{"formula": "trigonal AlGaScN3", "sg": "P3m1", "case": "neutral V_Al defect (site 2 of 2), 36-atom cell, chemical potentials of the pure elements", "xc": "PW91", "remark": "doubtful: it includes the strain energy of another functional's geometry", "E_f [eV]": 7.79}
{"formula": "hexagonal In2SeS", "sg": "P-6m2", "case": "neutral S_In defect (next to 1 In and 3 S), in-plane strain: +0.8% biaxial, plane: (0001), cell size: 32 atoms, μi = μi(pure element)", "xc": "MACE-MPA-0+D3(BJ) (machine-learned potential)", "E_f [eV]": 2.38}
{"formula": "trigonal SnGe3", "sg": "P3m1", "case": "neutral Sn_Ge defect (site 5 of 6), Ge-rich case, periodic cell with 32 atoms", "xc": "r2SCAN+rVV10", "remark": "doubtful: it includes the strain energy of another functional's geometry", "E_f [eV]": -0.36}
{"formula": "rhombohedral Ti2CN", "sg": "R-3m", "case": "neutral C_N defect, 28-atom cell, chemical potentials of the pure elements", "xc": "LDA", "E_f [eV]": 2.50}